First-principles data

hexagonal titanium palladium germanide TiPdGe [P6$_{3}$mc, No. 186] by DFT (PBEsol) -> formation energy -0.70 eV per atom
monoclinic lithium thallium zinc selenide LiTlZnSe$_{2}$ [C2/m, No. 12] by DFT (PBEsol) -> formation energy -0.71 eV per atom
orthorhombic titanium iridium oxide Ti$_{3}$IrO [Cmcm, No. 63] by r2SCAN meta-GGA -> formation energy -1.61 eV per atom
MgCd2Cl6 [C2/m] by r2SCAN+D3(BJ) -> formation energy -1.68 eV per atom
cubic ordered Mn$_{3}$Si$_{0.75}$Ge$_{0.25}$ [Pm$\bar{3}$m, No. 221] by DFT (PBEsol) (remark: doubtful) -> formation energy -0.33 eV per atom
orthorhombic intermetallic CuCo$_{2}$Sn$_{2}$ [Pmma, No. 51] by DFT (PBEsol) -> formation energy -0.12 eV per atom
tetragonal intermetallic ZrPt$_{4}$Hg$_{4}$ [I4/mmm, No. 139] by WC (remark: doubtful: it includes the strain energy of another functional's geometry) -> formation energy -0.23 eV per atom
monoclinic ordered Ba$_{0.75}$Sr$_{1.25}$Bi$_{2}$O$_{5}$ [Pm, No. 6] by MACE-MPA-0 (machine-learned potential) -> formation energy -2.11 eV per atom
monoclinic indium orthotantalate by r2SCAN meta-GGA -> formation energy -2.66 eV per atom
orthorhombic intermetallic MoCu$_{4}$Ni$_{3}$ [Pmm2, No. 25] by r2SCAN+rVV10 -> formation energy 0.17 eV per atom
hexagonal GeNaSb [P6$_{3}$mc, No. 186] by r2SCAN meta-GGA (remark: doubtful: it includes the strain energy of another functional's geometry) -> formation energy -0.25 eV per atom
rhombohedral tantalum tungsten oxide Ta$_{2}$W$_{2}$O$_{11}$ [R$\bar{3}$m, No. 166] by rVV10 -> formation energy -2.63 eV per atom
monoclinic ordered Cu$_{2}$Zn$_{0.5}$Hg$_{0.5}$GeSSe$_{3}$ [Cm, No. 8] by DFT-LDA (remark: doubtful: it includes the strain energy of another functional's geometry) -> formation energy -0.32 eV per atom
cubic intermetallic Ta$_{3}$Mo$_{5}$ [Im$\bar{3}$m, No. 229] by DFT-LDA (remark: doubtful: it includes the strain energy of another functional's geometry) -> formation energy -0.14 eV per atom
ZrPd2In [P4/mmm] by vdW-DF3-opt2 (remark: doubtful: it includes the strain energy of another functional's geometry) -> formation energy -0.61 eV per atom
rhombohedral intermetallic Sr$_{3}$Pd$_{7}$Al$_{2}$ [R$\bar{3}$m, No. 166] by PET-OMat-S (machine-learned potential) -> formation energy -0.76 eV per atom